- I3KSn in Cmcm: DFT-HSE06 calculated energy gap 2.4 eV
- B5F9K2O4 in P1: DFT-PBE calculated energy gap 6.5 eV
- Br5Ge2Rb in Ama2: DFT-HSE06 calculated energy gap 3.0 eV
- FeBr2·2H2O in Cm: r2SCAN+U+rVV10 calculated energy gap 3.1 eV
- Al2TiSnO6 in P-3: DFT-HSE06 calculated energy gap 2.6 eV
- Fe4Nd3O12 in Pm: r2SCAN+U (remark: 4f levels left out) calculated energy gap 0.0 eV
- H5Na3Pd in P4/mbm: DFT-HSE06 calculated energy gap 3.4 eV
- BrH3Mg2O3 in P2_1/m: DFT-PBE calculated energy gap 4.1 eV
- Mn2Fe2Zn in P4/nmm: DFT-r2SCAN calculated energy gap 0.0 eV
- Fe9GaO16Zn2 in Pm: r2SCAN+U calculated energy gap 0.4 eV
- Br8Cl2N3P3 in Cm: r2SCAN+D4 calculated energy gap 2.8 eV
- AgAl2LiS4 in I-4: DFT-HSE06 calculated energy gap 4.0 eV
- Na3O6Sr2Ta in C2/m: DFT-HSE06 calculated energy gap 5.2 eV
- Ag2InS4Sc in R-3m: DFT-HSE06 calculated energy gap 1.5 eV
- AlGaPt in Cmce: DFT-r2SCAN calculated energy gap 0.0 eV
- AuI2Tl in Pnnm: DFT-HSE06 calculated energy gap 3.3 eV